Simulation summary

compound & case & functional & remark & result \\
\hline
sapphire (Al₂O₃) & Cuᵢ-Mg_Al, charge 0, atom: Cu with 6 O at 2.08 Å, 1 Mg at 2.15 Å and 1 Al at 2.19 Å, part of the defect & DFT (r2SCAN) & - & ground-state Bader charge of Cu 0.56 e \\
bare Cu2O(111) & surface Cu atom (bonded to O; 1.2 Å below the adsorbate-free surface's top heavy atom) beside reacted AlMe2(OiPr) (split into C4H10AlO (on Cu and O) and CH3 (on O)), coverage 0.81 per nm² & r²SCAN on r²SCAN+rVV10 geometries & another termination may be more stable; the surface is metastable, as it has a lower form; includes a rearrangement of the slab; other products may be lower & Bader charge on Cu in the ground state 0.26 e; final-state Bader charge of Cu, including the core-hole charge 0.77 e \\